HSE06+rVV10 on r2SCAN+rVV10 geometries run on one Mo atom on free-standing monolayer GaSe with one Se vacancy in the upper face (remark: not checked against measurements; the top is a crossing of two electronic states; leaving the opening costs more) finished: barrier to pass through the sheet from its deepest site = 4.12 eV
RPBE on r2SCAN+rVV10 geometries run on single Ir atom on suspended single-layer InSe with one V_Se in the top face (remark: not checked against measurements) finished: barrier to pass through the sheet from its deepest site = 3.26 eV
RPBE on r2SCAN+rVV10 geometries run on Re adatom on a free-standing 1H-MoS2 monolayer with two neighbouring V_S2 column vacancies, top and bottom S missing in each (remark: not checked against measurements; leaving the opening costs more) finished: barrier to pass through the sheet from its deepest site = 2.13 eV
rev-vdW-DF2 on r2SCAN+rVV10 geometries run on single Ru atom on S-deficient freestanding monolayer 1T-TiS2, one S atom removed from the top surface (remark: not checked against measurements; a lower state that displaces an atom of the sheet isn't counted) finished: barrier to pass through the sheet from its deepest site = 1.44 eV
RPBE on r2SCAN+rVV10 geometries run on isolated Nb atom on a suspended pristine 1T-SnS2 monolayer (remark: not checked against measurements; may not be converged; assumes that the spin changes freely) finished: barrier to pass through the sheet from its deepest site = 3.69 eV
HSE06+rVV10 on r2SCAN+rVV10 geometries run on single W atom on S-deficient freestanding monolayer 1T-TiS2, one S atom removed from the top surface (remark: not checked against measurements; a lower path may be missing; the highest hop lies on one face, not in the crossing) finished: barrier to pass through the sheet from its deepest site = 2.64 eV
rev-vdW-DF2 on r2SCAN+rVV10 geometries run on Ru on free-standing pristine 1L 1H-WSe2 under +6% biaxial strain (tensile) (remark: not checked against measurements) finished: barrier to pass through the sheet from its deepest site = 1.44 eV
RPBE on r2SCAN+rVV10 geometries run on single Bi atom on free-standing monolayer 1H-WSe2 with a single W vacancy (remark: not checked against measurements; assumes that the spin changes freely; leaving the opening costs more) finished: barrier to pass through the sheet from its deepest site = 2.22 eV